Simulation summary

According to RPBE//r2SCAN+rVV10, the etch step ClF3(g) → ClF (on 1 N) + 2 F (each on 1 Al) (ClF3 breaking its Cl-F bond) on clean AlN(10$\bar{1}$0) (lateral cell size: 0.93 nm²) (remark: not checked against measurements) has a reaction energy from separated reactants to product of -5.52 eV.
At the optB88-vdW//rev-vdW-DF2 level, the reaction Al(CH3CH(CH2)CH3)(iPr-amd)* → Al(iPr-amd)* + CH3CH(CH2)CH3* on Al/Ni-terminated NiAl(110) (iPr-amd: N,N'-diisopropylacetamidinate) (remark: this method puts whole depositions too far uphill) shows a surface reaction energy ΔE, each adsorbate in its own cell of 0.53 eV.
According to RPBE//r2SCAN+rVV10, the reaction MoCl5 → MoCl4* + Cl* on clean tungsten (110) surface (1.13 nm² periodic slab model) (remark: not checked against measurements) has a reaction energy to the adsorbed products, relative to the separated reactants of -4.21 eV.
At the optB88-vdW//r2SCAN+rVV10 level, the reaction WCl5 → WCl4* + Cl* on pristine TiN(100) (1.16 nm² periodic slab model) (remark: not checked against measurements) shows a reaction energy to the adsorbed products, relative to the separated reactants of -5.43 eV.
According to optB88-vdW//rev-vdW-DF2, the reaction CH3C(C)CH2* → CH3C(C)CH* + H* on Ru(10-15) (remark: not checked against measurements) has a surface reaction energy ΔE, each adsorbate in its own cell of -0.36 eV.
According to rev-vdW-DF2, the reaction Al(N(CH3)2)2(iPr-amd)* → Al(N(CH3)2)2* + iPr-amd* on Al/Co-terminated CoAl(110) (iPr-amd: N,N'-diisopropylacetamidinate) (remark: this method puts whole depositions too far uphill) has a surface reaction energy ΔE, each adsorbate in its own cell of -0.55 eV.
According to rev-vdW-DF2, the elementary step SiH$_4$* + * → SiH$_3$* + H* on Mo(110) (remark: not checked against measurements) has a surface reaction energy ΔE, each adsorbate in its own cell of -0.37 eV.
According to r2SCAN+rVV10, the reaction MoCl5 → MoCl4* + Cl* at a full inhibitor layer of bis(dimethylamino)dimethylsilane (bound by SiMe2(NMe2)2 + H* → SiC4H12N* + C2H7N; 1.7 per nm²) on amorphous HfO2 with 6.7 OH per nm² (1.19 nm² cell) (remark: not checked against measurements; a surface atom is drawn up, over an unknown barrier; one patch of a glass that a learned potential made) has a reaction energy to the adsorbed products, relative to the separated reactants of -2.18 eV.
According to optB88-vdW//rev-vdW-DF2, the CHNH* fragmentation step giving CH* + NH* on a HfN(100) slab with an Hf/N mixed termination (remark: not checked against measurements; the program warned about an electronic state) has a surface reaction energy ΔE, each adsorbate in its own cell of 1.00 eV.
According to optB88-vdW//rev-vdW-DF2, the reaction Ni(tmeda)Cl2* → Ni(tmeda)Cl* + Cl* on Ni/Si-terminated NiSi(111) (tmeda: tetramethylethylenediamine) (remark: this method puts whole depositions too far uphill) has a surface reaction energy ΔE, each adsorbate in its own cell of -1.95 eV.
At the optB88-vdW//rev-vdW-DF2 level, SiH$_3$OCH(CH$_3$)$_2$* dissociation into SiH$_2$OCH(CH$_3$)$_2$* and H* on the Si-terminated C49-TiSi$_2$(021) surface (a < c < b) (remark: not checked against measurements) shows a surface reaction energy ΔE, each adsorbate in its own cell of -0.88 eV.
At the HSE06-D3(BJ)//r2SCAN+rVV10 level, the reaction O-H* + O-MoF5* → (O)2MoF4* + HF (later ligand exchange; following O-H* + MoF6 → O-MoF5* + HF; the grafted Mo is bonded to one O and one OH of the surface) on amorphous InGaZnO4 with 6.9 OH per nm² (1.16 nm² cell) (remark: not checked against measurements; one patch of a glass that a learned potential made) shows an energy of reaction to the separated products of 0.82 eV, a reaction energy to separated products at the most favorable site found of 0.42 eV, an energy of reaction to the adsorbed products (desorption not included) of 0.44 eV and a product desorption energy of 0.38 eV.